Simulation summary

crystal  method  remark  adatom adsorption energy at the lower step edge, referenced to the isolated atom (negative if bound) [eV]
individual Au adatom at the Hf(0001) B-step with triangular microfacets  r2SCAN+rVV10  this method missed its lab check on metal adatoms; the slab's magnetism may be an artefact  -5.245
single Ti atom adsorbed at a close-packed step of Ni(100)  r2SCAN+rVV10  this method missed its lab check on metal adatoms  -5.764
individual Pd adatom at the Zn(0001) B-step with triangular microfacets  PBEsol  the same calculation in r2SCAN+rVV10 missed its lab check on metal adatoms; the adatom is metastable, as it's lower once it enters or rearranges the surface  -4.584
Ta monomer at an A step (square microfacet) on Cu(111)  r2SCAN+rVV10  this method missed its lab check on metal adatoms; the adatom is metastable, as it's lower once it enters or rearranges the surface; functionals disagree on its spin  -5.446